Computed values

Cs2Sr(SeO3)2 [R-3m] / DFT (r2SCAN) / B/G ratio 2.20 / longitudinal wave speed c_L 3.54 km/s / shear wave velocity 1.88 km/s / average acoustic velocity 2.10 km/s / Debye temperature (Θ_D) 229 K / minimal lattice thermal conductivity (k_min) 0.54 W/mK
orthorhombic Sb [Pmma, no. 51] / r2SCAN+rVV10 (remark: metallic, and in good metals electrons carry most of the heat) / B/G ratio 1.45 / longitudinal wave speed c_L 3.01 km/s / shear wave velocity 1.80 km/s / average acoustic velocity 1.99 km/s / Debye temperature (Θ_D) 191 K / minimal lattice thermal conductivity (k_min) 0.38 W/mK [experimental value: Sb (R-3m): longitudinal speed of sound 3.4 km/s, transverse speed of sound 1800 m/s (295 K), Debye temperature 200 K (0 to 300 K, approximate value)]
Na4SeO5 [P-1] / DFT (r2SCAN) / B/G ratio 1.47 / longitudinal wave speed c_L 5.44 km/s / shear wave velocity 3.25 km/s / average acoustic velocity 3.60 km/s / Debye temperature (Θ_D) 467 K / minimal lattice thermal conductivity (k_min) 1.3 W/mK
tetragonal Zn₃AuSc₄ [P4/mmm, no. 123] / DFT (r2SCAN) (remark: metallic, and in good metals electrons carry most of the heat) / B/G ratio 1.84 / longitudinal wave speed c_L 4.92 km/s / shear wave velocity 2.76 km/s / average acoustic velocity 3.07 km/s / Debye temperature (Θ_D) 345 K / minimal lattice thermal conductivity (k_min) 0.82 W/mK
tetragonal AuPtPd₆ [P4/mmm, no. 123] / DFT (r2SCAN) (remark: metallic, and in good metals electrons carry most of the heat) / B/G ratio 3.62 / longitudinal wave speed c_L 4.30 km/s / shear wave velocity 1.93 km/s / average acoustic velocity 2.18 km/s / Debye temperature (Θ_D) 261 K / minimal lattice thermal conductivity (k_min) 0.74 W/mK
orthorhombic NiLa₂Sb [Pnma, no. 62] / r2SCAN+rVV10 (remark: metallic, and in good metals electrons carry most of the heat) / B/G ratio 1.90 / longitudinal wave speed c_L 3.79 km/s / shear wave velocity 2.11 km/s / average acoustic velocity 2.35 km/s / Debye temperature (Θ_D) 231 K / minimal lattice thermal conductivity (k_min) 0.49 W/mK
monoclinic CuYSe₂ [C2/m, no. 12] / DFT (r2SCAN) / B/G ratio 1.97 / longitudinal wave speed c_L 4.12 km/s / shear wave velocity 2.26 km/s / average acoustic velocity 2.52 km/s / Debye temperature (Θ_D) 264 K / minimal lattice thermal conductivity (k_min) 0.59 W/mK
tetragonal Mg₆ScCa [P4/mmm, no. 123] / DFT (r2SCAN) (remark: metallic, and in good metals electrons carry most of the heat) / B/G ratio 1.92 / longitudinal wave speed c_L 5.71 km/s / shear wave velocity 3.17 km/s / average acoustic velocity 3.53 km/s / Debye temperature (Θ_D) 360 K / minimal lattice thermal conductivity (k_min) 0.79 W/mK
hexagonal Ta₂BAs [P6₃/mmc, no. 194] / DFT (r2SCAN) (remark: metallic, and in good metals electrons carry most of the heat) / B/G ratio 1.46 / longitudinal wave speed c_L 5.71 km/s / shear wave velocity 3.42 km/s / average acoustic velocity 3.79 km/s / Debye temperature (Θ_D) 460 K / minimal lattice thermal conductivity (k_min) 1.2 W/mK
Fe5Ni6Ga [Immm] / DFT (r2SCAN) (remark: metallic, and in good metals electrons carry most of the heat) / B/G ratio 2.32 / longitudinal wave speed c_L 5.83 km/s / shear wave velocity 3.05 km/s / average acoustic velocity 3.41 km/s / Debye temperature (Θ_D) 452 K / minimal lattice thermal conductivity (k_min) 1.3 W/mK
monoclinic ZnAg₃F₆ [P2₁/c, no. 14] / DFT (r2SCAN) / B/G ratio 4.87 / longitudinal wave speed c_L 3.88 km/s / shear wave velocity 1.56 km/s / average acoustic velocity 1.77 km/s / Debye temperature (Θ_D) 221 K / minimal lattice thermal conductivity (k_min) 0.69 W/mK
orthorhombic Ga₄PtPdSr₂ [Amm2, no. 38] / DFT (r2SCAN) (remark: metallic, and in good metals electrons carry most of the heat) / B/G ratio 2.25 / longitudinal wave speed c_L 3.66 km/s / shear wave velocity 1.93 km/s / average acoustic velocity 2.16 km/s / Debye temperature (Θ_D) 231 K / minimal lattice thermal conductivity (k_min) 0.54 W/mK